Simulation summary

At the DFT (r2SCAN) level, Ba$_3$O$_2$(O$_2$) (C2/m) shows a formation energy of -2.46 eV/atom.
At the r²SCAN+U level, CuNi$_2$PtO$_5$ (P2/m) shows a formation energy of -0.92 eV/atom.
According to r²SCAN+rVV10, Au2MoCO6 (P-1) has a formation energy of -1.18 eV/atom.
At the DFT (r2SCAN) level, MoB$_2$O$_6$ (Cm) shows a formation energy of -2.23 eV/atom.
According to DFT (r2SCAN), MgScN (P3m1) has a formation energy of -1.12 eV/atom.
At the DFT (r2SCAN) level, GeTcO$_4$ (P2/c) shows a formation energy of -1.70 eV/atom.
At the r²SCAN+U level, Na$_3$InSnVO$_6$ (C2) shows a formation energy of -2.01 eV/atom.
At the DFT (r2SCAN) level, TlCuF$_6$ (Fm$\bar{3}$m) shows a formation energy of -1.76 eV/atom.
At the DFT (r2SCAN) level, ScGa3N4 (P3m1) shows a formation energy of -0.90 eV/atom.
According to r²SCAN+rVV10, CoPt$_2$IrTe$_6$ (P$\bar{3}$m1) has a formation energy of -0.34 eV/atom.
As measured, KCN (Fm-3m) has a formation enthalpy of -113 kJ/mol (298 K). At the DFT (r2SCAN) level, potassium cyanide (P4$_1$) shows a formation energy of 0.10 eV/atom.
At the HSE06+D3 level, ScSbS$_3$ (P2$_1$/m) shows a formation energy of -1.21 eV/atom.
At the vdW-DF-cx level, GeReS$_3$ (P2$_1$/c) shows a formation energy of -0.45 eV/atom.
According to DFT (r2SCAN), Cu$_{13}$Si$_{12}$O$_{12}$ (C222) (spin-paired calculation) has a formation energy of -1.39 eV/atom.
At the DFT (r2SCAN) level, TcTe$_3$O$_8$ (Ia$\bar{3}$) shows a formation energy of -1.22 eV/atom.
At the r²SCAN+rVV10 level, Ga$_3$S$_7$ (Cc) shows a formation energy of -0.59 eV/atom.